DFT results

Formula & System & Method & Remark & Free-surface segregation energy from a substitutional site in bulk TiSi2 (negative if bound) (solute on the TiSi2 fracture surface) [eV] \\
\hline
Cl substituting for Si at the metastable form of the coincidence interface of C54 TiSi2(001) with N-terminated TiN(111) & one solute atom per 1.38 nm², matched at 7:19 surface cells, rotated by 4.2°, TiN strained by -3.1% and -3.6%, with a the shortest axis and c the longest & r²SCAN & not checked against measurements; an idealized interface, with no sites tried inside the TiN; the clean interface may be only metastable; the fracture surfaces are metastable; the host has moments that may be an artifact; the conductor would break within itself first & -4.51 \\